Computed values

Y$_2$NOCl in P3m1, trigonal
functional: PBEsol
remark: without LO-TO splitting
maximum zone-center phonon frequency (no LO-TO splitting): 553 1/cm